Calculated properties

Within transition-state theory on HSE06-D3(BJ)//r2SCAN+rVV10, the reaction O-[C3H9Si]* + AlCl3 → O-AlCl2* + [C3H9Si]Cl at a full inhibitor layer of (dimethylamino)trimethylsilane (bound by SiMe3(NMe2) + H* → SiC3H9* + C2H7N; 2.8 per nm²) on amorphous SiO2 with 4.1 OH per nm² (1.45 nm² cell, gas at 10 Pa) (remark: not checked against measurements; one patch of a glass that a learned potential made; the slab has a lower form; with estimated vibrations) is found to have an Arrhenius activation energy referenced to the adsorbed state at 250 °C of 1.32 eV, a base-10 logarithm of the unimolecular rate constant from the adsorbed state in s⁻¹ at 250 °C of 0.0, a decadic logarithm of the reverse reaction rate constant, k in s⁻¹, at 250 °C of 5.4 and a log10 of the probability of reaction per gas-surface collision at 250 °C of -8.6.